Computed values

When a (0001)-oriented surface of trigonal Mg-In compound Mg2In7 (P-31m, trigonal) (21.9 Å thick film) is calculated with DFT (r2SCAN) (remark: doubtful: the k-mesh, or the interpolation on it, may be too coarse), the work function is 4.09 eV. When a (1 0 0)-oriented surface of tetragonal potassium rhodium phosphide KRh2P2 (I4/mmm, tetragonal) (5.8 Å thick film) is calculated with MS-B86bl, the work function is 3.94 eV. When a (10-10)-oriented surface of hexagonal zirconium molybdenum boride Zr2MoB6 (P6/mmm, hexagonal) (4.6 Å thick film) is calculated with SG4, the work function is 4.04 eV. We ran HSE03 on a (0001)-oriented film of Mn-Ir-Al compound MnIr2Al4 (thickness ≈ 13 Å, indices referred to the ordered cell) and found that its work function is 4.00 eV. When a (1 1 0)-oriented surface of tetragonal Mg-La-Zn compound MgLa2Zn (P4/mmm, tetragonal) (10.7 Å thick film) is calculated with hybrid DFT (HSE06), the work function is 2.79 eV. When the (11-20) surface of Nb4AgSnC2 (P-6m2) (7.9 Å film) is calculated with r2SCAN+D3(BJ), the work function is 3.75 eV. We ran DFT (r2SCAN) on a (101)-oriented film of Pt-Ag-Cu compound Pt4AgCu5 (~8 Å thick ({501} of the parent tetragonal lattice)) and found that its work function is 4.87 eV. We ran DFT (PBEsol) on a (1 0 0)-oriented surface of tetragonal NpOS (P4/nmm, tetragonal) (7.5 Å thick film) (remark: doubtful) and found that its work function is 4.38 eV. We ran DFT (r2SCAN) on a (1 1 0)-oriented surface of tetragonal niobium telluride Nb5Te4 (I4/m, tetragonal) (21.8 Å thick film) and found that its work function is 3.87 eV. When a (010)-oriented film of Nb-Mo-Ru compound Nb3Mo2Ru (around 14 Å thick, {110} surface in the parent cubic setting, substitutional Ag on the outermost Ru sites) is calculated with DFT (PBEsol), the work function is 4.52 eV. We ran DFT (r2SCAN) on a (0 0 1)-oriented surface of monoclinic ruthenium zinc oxide RuZnO4 (P2/c, monoclinic) (5.0 Å thick film) and found that its work function is 5.78 eV. We ran rev-vdW-DF2 on a (110)-oriented film of Ti-W-Ir compound Ti3WIr2 (around 9 Å thick, {110} surface in the parent cubic setting, substitutional Ni on the outermost Ir sites) and found that its work function is 4.30 eV.